Calculated properties

Compound; Space group; Case; Method; Result
monoclinic NbMoS4; Cm, no. 8; isolated sheet, 1 layer; r²SCAN+rVV10; workfunction 6.19 eV
tetragonal Ni3GeSe4; I-42m, no. 121; neutral Vac_Ni (site 2 of 2), 32-atom cell, from the pure elements; MACE-MPA-0 (machine-learned potential); ΔE_f 0.12 eV